DFT (r2SCAN) run on C3N6Y2 (R-3c, No. 167) finished: electron band mass = 1.70 mₑ